{"compound": "B3Cd4LuO10", "space_group": "Cm", "method": "Boltzmann equation in r2SCAN", "mean relative phonon linewidth at 300 K (r2SCAN) [%]": 11.5}
{"compound": "ordered Ba0.8Sr0.2O", "space_group": "I4/m", "method": "Boltzmann equation in r2SCAN", "mean relative phonon linewidth at 300 K (r2SCAN) [%]": 11.7}
{"compound": "tetragonal barium peroxide", "method": "Boltzmann equation in r2SCAN", "mean relative phonon linewidth at 300 K (r2SCAN) [%]": 14.6}
{"compound": "Ho5Pt2Te2", "space_group": "Cmcm", "system": "temperature: 300", "method": "Boltzmann equation in r2SCAN", "mean relative phonon linewidth at 300 K (r2SCAN) [%]": 5.3, "off-diagonal share of the lattice thermal conductivity at 300 K from r2SCAN Boltzmann transport [%]": 35.00}
{"compound": "C-type gadolinium oxide", "method": "Boltzmann equation in r2SCAN", "mean relative phonon linewidth at 300 K (r2SCAN) [%]": 1.5}
{"compound": "Bi3SeTe2", "space_group": "P-3m1", "method": "Boltzmann equation in r2SCAN+rVV10", "mean relative phonon linewidth at 300 K (r2SCAN) [%]": 2.8}
{"compound": "Ga2OY4", "space_group": "P21/m", "method": "Boltzmann equation in r2SCAN", "mean relative phonon linewidth at 300 K (r2SCAN) [%]": 1.6}
{"compound": "Ag2GeMgO4", "space_group": "I-4", "method": "Boltzmann equation in r2SCAN", "mean relative phonon linewidth at 300 K (r2SCAN) [%]": 10.9}